Computed values

1. aqueous cleavage of the In-O bond of [In(OH)3-OSi(OH)3]⁻ (a cluster model of a silicate of In) by H2O2 (keeping its O-O bond), extra explicit waters: 3, etchant: 1 M, path: new group binds to the metal first: ωB97M-V/SMD//B3LYP-D4 (remark: this method missed its lab check; includes the metal's uptake of water; the metal may hold too few waters; forms with a further bridge, which can be much lower, were left out) ΔGPC relative to isolated reactants (T = 25 °C) 13.8 kJ/mol
2. Mo(110) (clean surface), ordered monolayer of the amine C4H11N (R-NH2 → RNH2*, R = butyl), grafting density 4.09 molecules/nm², 2 per simulation cell: optB88-vdW on rev-vdW-DF2 geometries (remark: not checked against measurements; noisy by about 0.05 eV) Φ_bare 4.85 eV
3. β-Si3N4 in P63/m, No. 176, interstitial Fe (Fe_i), net spin moment: 3 μB for charge +1, 2 μB for charge 0: DFT-HSE06 (remark: such energies were too low in their lab check) classical (Franck-Condon) emission energy for radiative electron capture at charge +1 0.56 eV, vertical photoionization energy for electron emission from charge state 0 1.61 eV, vertical emission energy for radiative capture of a hole by the defect in charge state 0 4.16 eV, vertical optical ionization energy, hole to the valence band, initial charge state +1 5.21 eV
4. gas-phase dissociation BCl2(NMe3) → BCl2 + NMe3: r2SCAN-D4//ωB97X-D3(BJ) (remark: not checked against measurements) bond dissociation energy (BDE) at 0 K 1.41 eV
5. extra Li atom in densified amorphous SiO2, in charge state 0, mean value across supercells: DFT-r2SCAN (remark: not checked against measurements; the glass is a bond-switching model; charge or spin leaves the guest in some cells) barrier for 10 Å migration out of its deepest site 0.90 eV
6. neutral Ca atom interacting with a neutral Mo atom in vacuum, head-on approach along the lowest potential curve found, at the stated c.m. energy: scalar-relativistic CCSD(T) (remark: not checked against measurements; less sure, as one determinant describes the pair poorly) r_min at 1 eV 2.341 Å, r_min at 3 eV 1.925 Å
7. H-terminated Si(100)-(2×1), one H per surface dimer atom, reaction Si-H* + MoOCl4 → Si-(MoOCl4·H)*, 1.18 nm² supercell: HSE06-D3(BJ)//r2SCAN+rVV10 (remark: r2SCAN+rVV10 missed its lab check on barriers; an electron probably moves on adsorption; its electronic state is in doubt) ETS − EIS, with the adsorbed state as initial state (IS) 0.62 eV
8. Al in Fm-3m, No. 225, Mg_Al at the (111) intrinsic stacking fault: r2SCAN (VASP) Bader charge of Mg at the site nearest the fault plane 1.5 e, distance from Mg on the site closest to the fault plane to its nearest Al neighbor 2.854 Å, off-site shift Δr(Mg) at the site closest to the fault 0.02 Å, net atomic charge of Mg from Bader analysis, far from the fault 1.5 e, d_min(Mg–Al) far from the fault 2.848 Å, off-site shift Δr(Mg) at a site remote from the fault 0.00 Å
9. bare (100) face of TiN, reaction [C5H4N]* + Ru(dmbd)(CO)3 → [C5H4N]Ru(dmbd)(CO)2* + CO (Ru(dmbd)(CO)3 = tricarbonyl(2,3-dimethylbutadiene)ruthenium) at a full inhibitor layer of pyridine (bound by pyridine → C5H4N* + ½ H2; 4.5 per nm²), cell footprint 1.78 nm², gas pressure set to 10 Pa: transition-state theory on rev-vdW-DF2//r2SCAN+rVV10 (remark: not checked against measurements; a structure isn't fully relaxed; from a constrained structure, not a true saddle; its electronic state is in doubt; the final products' energy is unknown; with estimated vibrations) base-10 logarithm of the per-site net rate in s⁻¹ at 150 °C, assuming no competing reactions -73.5, base-10 logarithm of the per-site net rate in s⁻¹ at 250 °C, assuming no competing reactions -60.1, base-10 logarithm of the per-site net rate in s⁻¹ at 350 °C, assuming no competing reactions -51.0
10. gas-phase dissociative electron attachment e⁻ + SiMe3(CF3) → SiMe3⁻ + CF3: B2GP-PLYP-D3(BJ)//ωB97X-D3(BJ) (remark: not checked against measurements) thermochemical threshold at 0 K 3.16 eV
11. Si(nPr)Cl3 adsorbed on 4H-SiC(0001), with one OH on each top Si atom, molecular adsorbate, areal density 1.02 nm⁻²: rev-vdW-DF2//r2SCAN+rVV10 (remark: not checked against measurements; an idealized termination) adsorption energy (negative if bound) -0.47 eV
12. quartz-type GeO2, vacancy–vacancy complex (VO–VO), charge +1, spin 1/2, about C1 symmetry, nucleus: O with 2 Ge at 1.73 to 1.76 Å, 3.88 Å from the atom with the most spin: DFT-HSE06 (remark: this charge is never the stable one) ¹⁷O principal hyperfine coupling constant (smallest in magnitude) -8.74 MHz, oxygen-17 hyperfine interaction tensor eigenvalue with the middle absolute value -9.13 MHz, ¹⁷O principal hyperfine coupling constant (largest in magnitude) -31.5 MHz, A_iso^core(¹⁷O) 5.94 MHz
13. one Cl atom on free-standing monolayer h-BN with a divacancy, at its landing spot on the sheet: r2SCAN+rVV10 harmonic wavenumber ν̃ of the highest-frequency guest mode (rigid membrane) 354 cm-1, harmonic vib. freq. of the guest (2nd highest, frozen host) 350 cm-1, 3rd highest harmonic vibrational frequency of the guest (sheet fixed) 158 cm-1
14. N dopant on the O site at the 180° (010) domain wall in orthorhombic Pca2_1 HfO2, with the tetragonal pattern reversed and the polar layers in register, which is locally Pbca, charge -1, defect at (0.25, 0.25, 0.25) of the non-polar parent's cell, 4-fold O site, one defect per 53 Å² of wall, wall moving with oxygen staying in its cation tetrahedron: LDA on r2SCAN+rVV10 geometries (remark: not checked against measurements) ΔE‡ for motion of the undefected domain wall, same area of wall 1.975 eV
15. AlN, vacancy–vacancy complex (VAl–VN), global-minimum configuration found for each charge state: DFT-HSE06 (remark: not checked against measurements) lowest eigenvalue of the elastic dipole tensor in charge state 0 (positive for lattice expansion) 7.2 eV, P2 (q = 0), elastic dipole tensor eigenvalue with P1 ≤ P2 ≤ P3 (positive for expansion) 12.0 eV, largest principal value of the elastic dipole tensor in charge state 0 (positive for lattice expansion) 14.6 eV
16. the reaction Mo(NH2)F4* → Mo(NH2)F3* + F* on Mo/N-terminated β-Mo2N(001): rev-vdW-DF2 (remark: this method puts whole depositions too far uphill) ΔE of reaction with adsorbates at infinite separation -0.26 eV